WC predicts that BaSnGe2 [Cmcm] (remark: doubtful) has a total density of states (TDOS) at E_F of 0.347 states/eV per atom.
DFT (PBEsol) gives the NiCu(001) surface [P4/nmm] (14.1 Å film) a total density of states (TDOS) at E_F of 1.320 states/eV per atom, a spin polarization near the Fermi level of -67.20 % and a highest spin magnetic moment among all atomic sites of 0.423 μB.
WC gives the (111) surface of Co [Fm-3m] (4.0 Å film) a total density of states (TDOS) at E_F of 0.738 states/eV per atom, a spin polarization near the Fermi level of -57.05 % and a highest spin magnetic moment among all atomic sites of 1.716 μB.
DFT-LDA gives TaNbSb2 [Imm2] a total density of states (TDOS) at E_F of 0.112 states/eV per atom.
DFT (PBE) predicts that the WCu(001) surface [Cmme] (8.0 Å film) (remark: doubtful) has a total density of states (TDOS) at E_F of 0.704 states/eV per atom.
WC gives a slab model of the (010) surface of PtNiGeSi (about 12 Å thick) a total density of states (TDOS) at E_F of 0.527 states/eV per atom.
DFT (PBEsol) predicts that the orthorhombic PtSi(010) surface (9.0 Å film) (remark: doubtful) has a total density of states (TDOS) at E_F of 0.340 states/eV per atom.
DFT (PBE) gives the Si2CGe(11-20) surface [R3m] (5.2 Å film) a total density of states (TDOS) at E_F of 0.364 states/eV per atom.